Computed values

formula; symmetry; method; calculated band-gap energy [eV]
ordered Ga0.5Al0.5N; P3m1, trigonal; HSE06@PBE; 4.20